{"compound": "BiSiTe3", "space_group": "R-3, #148", "system": "(01-15)-oriented surface, Te termination above Te, Bi, Si and Te, from the bulk band edges", "method": "r2SCAN+rVV10", "EA [eV]": 4.03}
{"compound": "Al2WO6", "space_group": "P-31m, #162", "system": "(0001)-oriented surface, a half-occupied layer of Al termination above 3 O, from the bulk band edges", "method": "r2SCAN", "EA [eV]": 6.07}
{"compound": "Ba2Ag2NiO2Se2", "space_group": "I4/mmm, #139", "system": "(001)-oriented surface, a half-occupied layer of Se termination above 2 Ag, from the bulk band edges", "method": "r2SCAN", "EA [eV]": 5.39}
{"compound": "Cs4TlSbCl12", "space_group": "I41/amd, #141", "system": "(110)-oriented surface, a half-occupied layer of Cl termination above 2 Cl, 2 Cs, TlSbCl4, 2 Cs, 2 Cl and 4 Cl, from the bulk band edges", "method": "r2SCAN+rVV10", "EA [eV]": 5.87}
{"compound": "ZnSiAsP", "space_group": "Cc, #9", "system": "(20-1)-oriented surface, ZnP termination above SiAs, from the bulk band edges", "method": "HSE06", "EA [eV]": 3.74}
{"compound": "CdSb2", "space_group": "Pna21", "system": "(010) surface, ending in Sb over Cd, from the bulk band edges", "method": "r2SCAN+rVV10", "EA [eV]": 4.29}
{"compound": "PdP2O6", "space_group": "Pmna, #53", "system": "(210)-oriented surface, a half-occupied layer of O termination above PO, from the bulk band edges", "method": "r2SCAN", "EA [eV]": 5.91}
{"compound": "Ho3GaO6", "space_group": "Cmc21, #36", "system": "(010)-oriented surface, 2 O termination above O, from the bulk band edges", "method": "r2SCAN", "remark": "4f levels left out", "EA [eV]": 2.80}
{"compound": "TiSiO4", "space_group": "F-43m, #216", "system": "(100)-oriented surface, a half-occupied layer of O termination above Ti, from the bulk band edges", "method": "HSE06", "EA [eV]": 2.67}
{"compound": "NiSb2F8", "space_group": "C2/c", "system": "(11-1) surface, ending in half a plane of F over Sb, from the bulk band edges", "method": "HSE06", "EA [eV]": 3.52}
{"compound": "BeAlSiO4(OH)", "space_group": "P21/c", "system": "(001) surface, ending in H over half a plane of O, BeO (out of BeSiO2), half a plane of Al, SiO (out of BeSiO2), half a plane of O, O and H, from the bulk band edges", "method": "r2SCAN", "EA [eV]": 0.59}
{"compound": "Ca5FeSi6O18", "space_group": "P-1", "system": "(001) surface, ending in Si over 2 O, from the bulk band edges", "method": "HSE06", "EA [eV]": 1.84}